LiYCd2Te4 (space group P3m1) | HSE06 hybrid DFT | computed energy band gap: 1.25 eV
Ca3Bi2O8 (space group I41/a) | r2SCAN meta-GGA | B0: 111 GPa